[derived from perturbation theory for the dielectric response (r²SCAN)] Hf2Cl7 [C2]: maximum principal value of the hafnium Born effective charge tensor = 8.71 e, refractive index for light polarised along the slowest principal axis = 2.38